Calculations on grain boundary diffusion of Al along the Σ7 (321)[-111] symmetric tilt boundary in fcc Ir with GGA-PBEsol (remark: the same calculation in r2SCAN missed its lab check) yield a migration barrier of the pair of substitutional Al and a vacancy on Ir sites (along [-111]) of 1.44 eV, a migration barrier of the pair of substitutional Al and a vacancy on Ir sites (along [1-45]) of 1.63 eV, a migration barrier of the Al interstitial or interstitialcy (along [-111]) of 2.47 eV and a migration barrier of the Al interstitial or interstitialcy (along [1-45]) of 2.85 eV.